formula	symmetry	theory	excess enthalpy over a mechanical mixture of R3m In$_2$PSb and R3m Ga$_2$PSb [meV/atom]
GaInPSb	Pm	DFT (PBEsol)	17.90